Computed values

According to DFT (r2SCAN), tetragonal Hf4CoP (P4/mcc) has a 5d-projected electron count per Hf site in the occupied bands of 3.1, a band center ε_5d − E_F of occupied Hf states of -1.91 eV, a 3d-projected electron count per Co site in the occupied bands of 7.9, a band center ε_3d − E_F of occupied Co states of -1.92 eV, a 3p-projected electron count per P site in the occupied bands of 3.6 and a band center ε_3p − E_F of occupied P states of -4.44 eV. At the hybrid DFT (HSE06) level, triclinic PdAuF5 (P-1) shows a computed minimum vertical gap between the valence and conduction bands of 2.00 eV. At the DFT (r2SCAN) level, monoclinic K2Sb4O7 (C2/c) shows a ΔE_f of -1.6 eV atom⁻¹. At the r²SCAN shifted to the HSE06 gap + spin-orbit coupling level, tetragonal BiOCl (P4/nmm) shows a RI (long-wavelength limit) of 2.40, an electronic contribution to the dielectric constant of 5.76, a refractive index at 589 nm of 2.51, a long-wavelength birefringence of 0.199, a birefringence at a wavelength of 589 nm of 0.228 and a V_d of 17. Experiment gives it a refractive index of 2.15 (tetragonal, E0_1 type, at 589 nm) and a size of the birefringence of 0.03 (bismoclite, at 589 nm). According to DFT (r2SCAN), Na5NpS5 (C2/m) has a 6d-projected electron count per Np site in the occupied bands of 2.6, a 5f-projected electron count per Np site in the occupied bands of 3.9, a DOS-weighted average of E − E_VBM over occupied Np 5f states of -0.99 eV, a 3p-projected electron count per S site in the occupied bands of 4.9 and a DOS-weighted average of E − E_VBM over occupied S 3p states of -1.61 eV. According to DFT (r2SCAN), monoclinic Fr2Tl3Br5 (C2/m) has a band gap E_g neglecting spin-orbit coupling (r2SCAN) of 3.13 eV. At the DFT (r2SCAN) level, monoclinic La2TmInO6 (P2_1/c) shows a hole effective mass at 7° from the a axis of 1.5 mₑ, a m_h* (∥ b) of 1.5 mₑ and a hole effective mass at 7° from the normal to the ab plane of 1.8 mₑ. According to DFT (r2SCAN), Rb3AgMo2O8 (P-3m1) has a ΔE_f of -2.0 eV atom⁻¹.